Simulation summary

Compound & Functional & Remark & Result \\
\hline
TmTl(110)/Bi2O2Se(101) interface & r²SCAN+rVV10 & this method failed a lab check: work of separation & work of separation 1.90 J/m² \\
MgPSe3(0001)/CaB2O4(001) interface & r²SCAN+rVV10 & - & work of separation 0.22 J/m²; shortest distance across 3.16 Å; interface dipole -0.10 eV \\